Relaxed structures from a DFT study of atomic C adsorbed on Mo(110) precovered with 8.9 Cl per nm²

They can include metastable forms and reference structures, such as a clean host or a free molecule. Learned potentials proposed many of the starting structures, and made any amorphous part.

A slab (CCl10Mo64), relaxed in rev-vdW-DF2 with the first 32 atoms held:
75
Lattice="10.9074 0 0 -3.6358 10.2836 0 0 0 22.5" pbc="T T F"
Mo 0 0 6
Mo 2.727 0 6
Mo 5.454 0 6
Mo 8.181 0 6
Mo -0.909 2.571 6
Mo 1.818 2.571 6
Mo 4.545 2.571 6
Mo 7.272 2.571 6
Mo -1.818 5.142 6
Mo 0.909 5.142 6
Mo 3.636 5.142 6
Mo 6.363 5.142 6
Mo -2.727 7.713 6
Mo 0 7.713 6
Mo 2.727 7.713 6
Mo 5.454 7.713 6
Mo 0.909 1.285 8.226
Mo 3.636 1.285 8.226
Mo 6.363 1.285 8.226
Mo 9.089 1.285 8.226
Mo 0 3.856 8.226
Mo 2.727 3.856 8.226
Mo 5.454 3.856 8.226
Mo 8.181 3.856 8.226
Mo -0.909 6.427 8.226
Mo 1.818 6.427 8.226
Mo 4.545 6.427 8.226
Mo 7.272 6.427 8.226
Mo -1.818 8.998 8.226
Mo 0.909 8.998 8.226
Mo 3.636 8.998 8.226
Mo 6.363 8.998 8.226
Mo 5.481 0.01 10.361
Mo 7.281 2.555 10.45
Mo 6.355 5.141 10.434
Mo 9.071 5.123 10.379
Mo 0.872 5.158 10.446
Mo -2.712 7.707 10.445
Mo 0.001 7.729 10.433
Mo 8.186 0.001 10.492
Mo 1.81 2.595 10.48
Mo 4.524 2.566 10.486
Mo 9.99 2.562 10.503
Mo 3.606 5.168 10.48
Mo 2.699 7.713 10.485
Mo 5.45 7.703 10.526
Mo -0.877 10.28 10.499
Mo 7.247 10.27 10.504
Mo 1.042 1.232 12.509
Mo 5.454 3.925 12.511
Mo -0.98 6.18 12.548
Mo 6.278 1.269 12.594
Mo 8.225 3.905 12.578
Mo 3.633 9.048 12.639
Mo 6.376 8.969 12.649
Mo 0.96 9.391 12.569
C 2.784 0.163 12.695
Mo 2.561 3.98 12.652
Mo 4.468 6.417 12.676
Mo 7.143 6.39 12.745
Mo 1.738 6.569 12.66
Mo -1.898 8.679 12.662
Mo 9.105 1.311 12.845
Mo 0.028 3.774 12.774
Mo 3.769 1.77 13.315
Cl 0.03 7.709 14.264
Cl 7.55 2.433 14.481
Cl -0.026 1.975 14.587
Cl -1.304 4.865 14.643
Cl 5.773 5.345 14.593
Cl 3.135 7.192 14.642
Cl 5.064 9.787 14.603
Cl 7.673 8.028 14.655
Cl 5.124 0.369 14.846
Cl 3.097 3.333 15.001

A slab (CCl10Mo64), relaxed in rev-vdW-DF2 with the first 32 atoms held:
75
Lattice="10.9074 0 0 -3.6358 10.2836 0 0 0 22.5" pbc="T T F"
Mo 0 0 6
Mo 2.727 0 6
Mo 5.454 0 6
Mo 8.181 0 6
Mo -0.909 2.571 6
Mo 1.818 2.571 6
Mo 4.545 2.571 6
Mo 7.272 2.571 6
Mo -1.818 5.142 6
Mo 0.909 5.142 6
Mo 3.636 5.142 6
Mo 6.363 5.142 6
Mo -2.727 7.713 6
Mo 0 7.713 6
Mo 2.727 7.713 6
Mo 5.454 7.713 6
Mo 0.909 1.285 8.226
Mo 3.636 1.285 8.226
Mo 6.363 1.285 8.226
Mo 9.089 1.285 8.226
Mo 0 3.856 8.226
Mo 2.727 3.856 8.226
Mo 5.454 3.856 8.226
Mo 8.181 3.856 8.226
Mo -0.909 6.427 8.226
Mo 1.818 6.427 8.226
Mo 4.545 6.427 8.226
Mo 7.272 6.427 8.226
Mo -1.818 8.998 8.226
Mo 0.909 8.998 8.226
Mo 3.636 8.998 8.226
Mo 6.363 8.998 8.226
Mo 5.447 0.014 10.44
Mo 8.177 0.002 10.383
Mo 7.25 2.546 10.395
Mo -0.903 2.561 10.428
Mo -1.806 5.112 10.428
Mo 0.02 7.724 10.383
Mo 2.747 7.738 10.373
Mo 1.8 2.544 10.471
Mo 4.531 2.571 10.53
Mo 0.899 5.14 10.488
Mo 6.377 5.146 10.518
Mo 3.666 5.169 10.479
Mo 5.491 7.707 10.539
Mo -3.622 10.248 10.512
Mo -0.923 10.282 10.508
Mo 8.177 7.715 10.559
Mo 9.092 1.058 12.531
Mo 2.613 3.926 12.5
Mo -0.658 6.473 12.531
Mo 3.831 9.037 12.507
Mo 7.992 3.591 12.597
Mo 7.427 6.318 12.638
Mo 2.161 6.759 12.624
Mo 0.971 9.065 12.599
Mo 6.383 1.305 12.66
Mo 3.589 1.373 12.726
Mo -0.292 3.583 12.708
Mo -1.696 8.948 12.682
Mo 0.893 1.218 12.785
Mo 5.297 3.894 12.805
C 0.966 5.159 12.782
Mo 4.739 6.329 12.893
Mo 6.495 8.889 13.044
Cl 8.989 5.149 14.313
Cl 5.002 0.27 14.529
Cl 6.763 2.937 14.642
Cl 3.591 3.156 14.604
Cl -0.316 7.889 14.574
Cl 4.882 10.02 14.623
Cl 6.318 7.02 14.741
Cl -2.771 9.845 14.704
Cl 0.224 2.581 14.872
Cl 3.169 6.728 14.85

A slab (CCl10Mo64), relaxed in rev-vdW-DF2 with the first 32 atoms held:
75
Lattice="10.9074 0 0 -3.6358 10.2836 0 0 0 22.5" pbc="T T F"
Mo 0 0 6
Mo 2.727 0 6
Mo 5.454 0 6
Mo 8.181 0 6
Mo -0.909 2.571 6
Mo 1.818 2.571 6
Mo 4.545 2.571 6
Mo 7.272 2.571 6
Mo -1.818 5.142 6
Mo 0.909 5.142 6
Mo 3.636 5.142 6
Mo 6.363 5.142 6
Mo -2.727 7.713 6
Mo 0 7.713 6
Mo 2.727 7.713 6
Mo 5.454 7.713 6
Mo 0.909 1.285 8.226
Mo 3.636 1.285 8.226
Mo 6.363 1.285 8.226
Mo 9.089 1.285 8.226
Mo 0 3.856 8.226
Mo 2.727 3.856 8.226
Mo 5.454 3.856 8.226
Mo 8.181 3.856 8.226
Mo -0.909 6.427 8.226
Mo 1.818 6.427 8.226
Mo 4.545 6.427 8.226
Mo 7.272 6.427 8.226
Mo -1.818 8.998 8.226
Mo 0.909 8.998 8.226
Mo 3.636 8.998 8.226
Mo 6.363 8.998 8.226
Mo 0.029 0.014 10.434
Mo -0.896 2.6 10.405
Mo 4.565 2.556 10.45
Mo 0.91 5.141 10.403
Mo 2.704 7.691 10.405
Mo 5.449 7.681 10.434
Mo 8.171 0.007 10.511
Mo 1.848 2.599 10.455
Mo 7.286 2.592 10.491
Mo 3.62 5.104 10.455
Mo 6.379 5.141 10.465
Mo 9.062 5.172 10.496
Mo -0.038 7.728 10.496
Mo 8.147 7.737 10.513
Mo -0.903 10.268 10.465
Mo 1.802 10.263 10.491
Mo 0.966 1.269 12.509
Mo 4.579 6.378 12.509
Mo 9.288 1.627 12.623
Mo 2.702 3.874 12.645
Mo -0.887 6.412 12.57
Mo 3.38 8.697 12.623
Mo 6.265 9.068 12.606
Mo 6.438 1.232 12.713
Mo 3.684 1.301 12.668
Mo 5.455 3.806 12.668
Mo 0.024 3.94 12.697
Mo 8.137 3.921 12.661
Mo 1.747 6.377 12.697
Mo 0.834 9.017 12.661
C 8.178 0.002 12.771
Mo 7.217 6.547 12.861
Mo -1.949 9.01 12.861
Cl 3.959 2.985 14.558
Cl 9.535 3.069 14.617
Cl 6.82 4.652 14.608
Cl 1.414 4.785 14.619
Cl 5.559 7.509 14.566
Cl 2.103 7.983 14.617
Cl -0.294 10.016 14.608
Cl -3.408 10.252 14.566
Cl -1.939 7.156 14.672
Cl 6.525 1.171 15.098

A slab (Cl10Mo64), relaxed in rev-vdW-DF2 with the first 32 atoms held:
74
Lattice="10.9074 0 0 -3.6358 10.2836 0 0 0 22.5" pbc="T T F"
Mo 0 0 6
Mo 2.727 0 6
Mo 5.454 0 6
Mo 8.181 0 6
Mo -0.909 2.571 6
Mo 1.818 2.571 6
Mo 4.545 2.571 6
Mo 7.272 2.571 6
Mo -1.818 5.142 6
Mo 0.909 5.142 6
Mo 3.636 5.142 6
Mo 6.363 5.142 6
Mo -2.727 7.713 6
Mo 0 7.713 6
Mo 2.727 7.713 6
Mo 5.454 7.713 6
Mo 0.909 1.285 8.226
Mo 3.636 1.285 8.226
Mo 6.363 1.285 8.226
Mo 9.089 1.285 8.226
Mo 0 3.856 8.226
Mo 2.727 3.856 8.226
Mo 5.454 3.856 8.226
Mo 8.181 3.856 8.226
Mo -0.909 6.427 8.226
Mo 1.818 6.427 8.226
Mo 4.545 6.427 8.226
Mo 7.272 6.427 8.226
Mo -1.818 8.998 8.226
Mo 0.909 8.998 8.226
Mo 3.636 8.998 8.226
Mo 6.363 8.998 8.226
Mo 5.467 0.013 10.368
Mo 7.282 2.562 10.438
Mo 0.874 5.147 10.436
Mo 9.073 5.136 10.37
Mo 0.005 7.715 10.424
Mo -0.869 10.273 10.431
Mo 8.184 0.009 10.496
Mo 10.9 -0.001 10.502
Mo 1.817 2.573 10.495
Mo 4.542 2.566 10.492
Mo 9.988 2.571 10.51
Mo 6.351 5.137 10.461
Mo 3.619 5.158 10.483
Mo -2.707 7.719 10.457
Mo 2.708 7.704 10.463
Mo 5.46 7.712 10.524
Mo -0.982 6.218 12.524
Mo 0.98 9.251 12.538
Mo 1.044 1.17 12.566
Mo 6.258 1.237 12.593
Mo 2.586 3.945 12.613
Mo 5.489 3.907 12.573
Mo 8.25 3.959 12.565
Mo 3.673 8.975 12.638
Mo 4.495 6.423 12.686
Mo 1.787 6.48 12.663
Mo 7.201 6.468 12.71
Mo -1.785 8.939 12.661
Mo 6.393 8.987 12.656
Mo 9.022 1.319 12.805
Mo 3.553 1.403 12.823
Mo 0.042 3.783 12.772
Cl 0.002 7.729 14.263
Cl 7.448 2.469 14.443
Cl 4.966 0.331 14.633
Cl -0.04 1.974 14.585
Cl -1.31 4.867 14.627
Cl 5.82 5.431 14.607
Cl 7.743 8.141 14.621
Cl 5.055 9.813 14.601
Cl 3.139 7.177 14.66
Cl 3.249 3.023 14.769
